Computed values

| Compound | Case | Theory | Remark | Result |
|---|---|---|---|---|
| W-substituted cubic SrTiO3 (Pm-3m) ([W] = 6.2×10²⁰ cm⁻³, 3.7% of Ti sites) | periodic dopants in charge state q = 0, undoped lattice parameters from r2SCAN, w/o SOC | r2SCAN | the same calculation in HSE06 missed its lab check | height of the Fermi level above the valence band top 2.501 eV; electron optical effective mass 0.723 m_0; unscreened free-carrier plasma energy 1.54 eV |
| Si-doped GaSb (F-43m, 5.5×10²⁰ cm⁻³, 3.12% of Ga sites substituted) | periodic dopant array, charge state q = 0, cell fixed to the undoped r2SCAN+rVV10 lattice, no SOC | LAK on r2SCAN geometries | the same calculation in HSE06 missed its lab check; the sampled k-points may miss some valleys | height of the Fermi level above the valence band top 1.156 eV; blue shift of the absorption edge 0.431 eV; electron optical effective mass 0.182 m_0; unscreened free-carrier plasma energy 2.04 eV |
| hexagonal wurtzite-phase CdSe, space group P6₃mc (No. 186), with Br on 6.25% of the Se sites (1.1×10^21 cm^-3) | periodic dopant array, charge state q = 0, cell fixed to the undoped r2SCAN+rVV10 lattice, no SOC | TASK on r2SCAN geometries | the same calculation in HSE06 missed its lab check | height of the Fermi level above the valence band top 3.294 eV; blue shift of the absorption edge 1.263 eV; electron optical effective mass 0.481 m_0; unscreened free-carrier plasma energy 1.78 eV |
| InGaZnO4 (R3m) with Ce on 11.1% of the Zn sites (1.4×10²¹ cm⁻³) | crystal with Ga and Zn in separate layers, periodic array of neutral dopants, at the undoped r2SCAN lattice, no spin-orbit coupling | LAK on r2SCAN geometries | the same calculation in HSE06 missed its lab check; the Fermi level is uncertain | height of the Fermi level above the valence band top 3.477 eV; blue shift of the absorption edge 1.509 eV |
| hexagonal wurtzite-phase CdSe, space group P6₃mc (No. 186), with I on 6.25% of the Se sites (1.1×10^21 cm^-3) | periodic dopant array, charge state q = 0, cell fixed to the undoped r2SCAN+rVV10 lattice, no SOC | HSE06 on r2SCAN geometries | this method missed its lab check | height of the Fermi level above the valence band top 3.023 eV; blue shift of the absorption edge 1.529 eV; electron optical effective mass 0.438 m_0; unscreened free-carrier plasma energy 1.86 eV |
| Cl-doped ZnTe (F-43m, 2.8×10²⁰ cm⁻³, 1.56% of Te sites substituted) | periodic dopant array, charge state q = 0, cell fixed to the undoped r2SCAN+rVV10 lattice, no SOC | TASK on r2SCAN geometries | the same calculation in HSE06 missed its lab check; the Fermi level is uncertain; the sampled k-points may miss some valleys | height of the Fermi level above the valence band top 2.999 eV; blue shift of the absorption edge 0.418 eV |